Formula & Case & Functional & Remark & Si 2p3/2 XPS peak position on a binding-energy scale zeroed at the adsorbate-free surface's vacuum level and calibrated with one measured line [eV] \\
\hline
clean monoclinic ZrO2(-111) slab & Si atom (in C3H9Si; bonded to 3 C, and to O of the surface) of reacted SiMe3(NHSiMe3) (split into C3H9Si (on O) and C3H10NSi (on Zr)), coverage 0.75 per nm² & r2SCAN ΔSCF on r2SCAN+rVV10 geometries & its lab check passed, but had no case like this; other products may be lower & 105.84 \\